PtTe2 on GeSe was studied in r2SCAN+rVV10 with HSE06 band edges (remark: this method failed a lab check: barrier for holes), where its valence band step from the top layer to the bottom layer equals -0.446 eV.

Within r2SCAN+rVV10, fcc Au (111) on hexagonal Re (0001) is found to have a work of separation (WoS) of 3.17 J/m², a minimum distance across the interface d_min of 2.71 Å and a Φ(film) − Φ(substrate) of 0.180 eV.

Within r2SCAN+rVV10, rhombohedral RhF3 (11-20) on monoclinic ZrO2 (110) is found to have a work of separation (WoS) of 2.42 J/m², a minimum distance across the interface d_min of 2.01 Å and an interfacial dipole of 2.20 eV.

Within r2SCAN+rVV10 with HSE06 band edges, WC-type MoP (10-10) on orthorhombic ScAlN2 (010) [wurtzite (10-10)], lattice match 2 (remark: this method failed a lab check: a barrier's change between two metals on one substrate) is found to have a Schottky barrier height for electrons of 1.15 eV and a Schottky barrier height for holes of 3.06 eV.

orthorhombic Sr2Sn (100) on HfO2 (010) (Pbca) was studied in r2SCAN+rVV10, where its minimum distance across the interface d_min equals 2.39 Å.

the hexagonal PbI2 (0001) [4H polytype]/cubic GaAs (111)A heterojunction, lattice match 3 was studied in r2SCAN+rVV10 with HSE06 band edges, where its valence band step from the substrate to the film equals -2.08 eV and its conduction band step from the substrate to the film equals -1.18 eV.

Within r2SCAN+rVV10, CsCl-type PrCd (100) on tetragonal WO3 (001) (remark: this method failed a lab check: work of separation) is found to have a work of separation (WoS) of 3.91 J/m².

the hexagonal BN (0001)/cubic Si (111) heterojunction was studied in r2SCAN+rVV10 with HSE06 band edges, where its valence band step from the substrate to the film equals -1.73 eV and its conduction band step from the substrate to the film equals 2.67 eV.